Simulation summary

ordered InSe₀.₂₅S₀.₇₅ (space group P1, triclinic) was studied in vdW-DF3-opt2 (remark: doubtful: it includes the strain energy of another functional's geometry), where its E_mix (ref. InSe and InS, both C2/m) equals 4.437 meV per atom.
Within SevenNet-0+D3(BJ) (machine-learned potential), ordered InSe₀.₅S₀.₅ (space group P1, triclinic) (remark: doubtful: it relaxed to a cell whose proportions differ from the given one's by over 8%) is found to have an E_mix (ref. InSe and InS, both C2/m) of 3.980 meV per atom.